1. GaSb (F-43m), under a constant hydrostatic tension of 2 GPa, in tension along [100], other stresses relaxed, stress and strain counted from the hydrostatic state: r2SCAN lateral strain in the [010] direction at 30% elongation -4.2 %, lateral strain in the [010] direction at 32.5% elongation -4.7 %, lateral strain in the [010] direction at 35% elongation -5.8 %
2. monoclinic ZrO2 (P2_1/c), baddeleyite structure, axes a < b < c, β = 99°, in tension along [100], other stresses relaxed: r2SCAN lateral strain in the [010] direction at 11.2% elongation -3.0 %, lateral strain in the [010] direction at 11.9% elongation -3.1 %, lateral strain in the [010] direction at 12.2% elongation -3.1 %
3. W (Im-3m), ordered alloy formed by replacing 1 out of every 16 W atoms with Ru, neutral W15Ru cell of symmetry Pm-3m, in tension along [100], other stresses relaxed: r2SCAN strain perpendicular to both the pulling direction and [010] at 13.4% axial extension -4.1 %, strain perpendicular to both the pulling direction and [010] at 15% axial extension -4.7 %, strain perpendicular to both the pulling direction and [010] at 17.5% axial extension -5.8 %
4. Ru (P63/mmc), ordered alloy with Zr on 1 of 16 Ru sites, neutral Ru15Zr cell of symmetry P-6m2, in tension along [0001], other stresses relaxed: r2SCAN (remark: run without spin, though a magnetic state lies lower at the highest stress) lateral strain in the [2-1-10] direction at 1% elongation -0.2 %, lateral strain in the [2-1-10] direction at 2.5% elongation -0.6 %, lateral strain in the [2-1-10] direction at 5% elongation -1.1 %, lateral strain in the [2-1-10] direction at 7.5% elongation -1.5 %, lateral strain in the [2-1-10] direction at 8.8% elongation -1.7 %, lateral strain in the [2-1-10] direction at 10% elongation -1.9 %
5. cubic ZrN (Fm-3m), in tension along [110], other stresses relaxed: r2SCAN lateral strain in the [001] direction at 1% elongation -0.1 %, lateral strain in the [001] direction at 2.5% elongation -0.3 %, lateral strain in the [001] direction at 5% elongation -0.7 %, lateral strain in the [001] direction at 7.5% elongation -1.1 %, lateral strain in the [001] direction at 10% elongation -1.6 %, lateral strain in the [001] direction at 12.5% elongation -2.0 %
6. TiN (Fm-3m), ordered alloy formed by replacing 1 out of every 8 Ti atoms with Nb, neutral Ti7NbN8 cell of symmetry Fm-3m, in tension along [100], other stresses relaxed: r2SCAN strain perpendicular to both the pulling direction and [010] at 1% axial extension -0.2 %, strain perpendicular to both the pulling direction and [010] at 2.5% axial extension -0.4 %, strain perpendicular to both the pulling direction and [010] at 5% axial extension -0.8 %, strain perpendicular to both the pulling direction and [010] at 7.5% axial extension -1.1 %, strain perpendicular to both the pulling direction and [010] at 10% axial extension -1.5 %, strain perpendicular to both the pulling direction and [010] at 12.5% axial extension -1.8 %
7. cubic BaZrO3 (Pm-3m), cubic perovskite structure, in tension along [111], other stresses relaxed: r2SCAN (remark: past the first instability in r2SCAN) lateral strain in the [1-10] direction at 37.5% elongation -6.3 %, lateral strain in the [1-10] direction at 40% elongation -6.5 %, lateral strain in the [1-10] direction at 42.5% elongation -6.7 %, lateral strain in the [1-10] direction at 45% elongation -6.8 %, lateral strain in the [1-10] direction at 47.5% elongation -6.9 %, lateral strain in the [1-10] direction at 50% elongation -7.0 %
8. cubic BAs (F-43m), under a constant hydrostatic pressure of 4 GPa, in tension along [100], other stresses relaxed, stress and strain counted from the hydrostatic state: r2SCAN strain perpendicular to both the pulling direction and [010] at 1% axial extension -0.2 %, strain perpendicular to both the pulling direction and [010] at 2.5% axial extension -0.5 %, strain perpendicular to both the pulling direction and [010] at 5% axial extension -0.9 %, strain perpendicular to both the pulling direction and [010] at 7.5% axial extension -1.2 %, strain perpendicular to both the pulling direction and [010] at 10% axial extension -1.4 %, strain perpendicular to both the pulling direction and [010] at 12.5% axial extension -1.6 %
9. cubic BeTe (F-43m), in tension along [110], other stresses relaxed: r2SCAN lateral strain in the [001] direction at 15% elongation -6.1 %, lateral strain in the [001] direction at 17.5% elongation -7.2 %, lateral strain in the [001] direction at 20% elongation -8.3 %, lateral strain in the [001] direction at 22.5% elongation -9.3 %, lateral strain in the [001] direction at 25% elongation -10.4 %, lateral strain in the [001] direction at 27.5% elongation -11.4 %
10. AlAs (F-43m), under a constant hydrostatic pressure of 4 GPa, in tension along [100], other stresses relaxed, stress and strain counted from the hydrostatic state: r2SCAN (remark: past the first instability in r2SCAN) lateral strain in the [010] direction at 27.5% elongation -5.9 %, lateral strain in the [010] direction at 30% elongation -6.3 %, lateral strain in the [010] direction at 32.5% elongation -7.1 %, lateral strain in the [010] direction at 35% elongation -8.1 %
11. cubic GaN (F-43m), in tension along [100], other stresses relaxed: r2SCAN (remark: past the first instability in r2SCAN) strain perpendicular to both the pulling direction and [010] at 35% axial extension -5.4 %, strain perpendicular to both the pulling direction and [010] at 37.5% axial extension -5.3 %, strain perpendicular to both the pulling direction and [010] at 40% axial extension -5.3 %, strain perpendicular to both the pulling direction and [010] at 42.5% axial extension -5.3 %, strain perpendicular to both the pulling direction and [010] at 45% axial extension -5.2 %, strain perpendicular to both the pulling direction and [010] at 47.5% axial extension -5.4 %
12. cubic InAs (F-43m), under a constant hydrostatic pressure of 8 GPa, in tension along [111], other stresses relaxed, stress and strain counted from the hydrostatic state: r2SCAN lateral strain in the [1-10] direction at 15% elongation -3.8 %, lateral strain in the [1-10] direction at 17.5% elongation -4.2 %, lateral strain in the [1-10] direction at 20% elongation -4.6 %, lateral strain in the [1-10] direction at 22.5% elongation -5.2 %, lateral strain in the [1-10] direction at 25% elongation -6.2 %, lateral strain in the [1-10] direction at 27.5% elongation -6.9 %
13. Al3Sc (Pm-3m), L12 structure, under a constant hydrostatic pressure of 4 GPa, in tension along [111], other stresses relaxed, stress and strain counted from the hydrostatic state: r2SCAN (remark: past the first instability in r2SCAN) lateral strain in the [1-10] direction at 17.5% elongation -1.6 %, lateral strain in the [1-10] direction at 20% elongation -1.7 %, lateral strain in the [1-10] direction at 22.5% elongation -1.8 %, lateral strain in the [1-10] direction at 25% elongation -2.0 %, lateral strain in the [1-10] direction at 27.5% elongation -2.0 %, lateral strain in the [1-10] direction at 30% elongation -2.0 %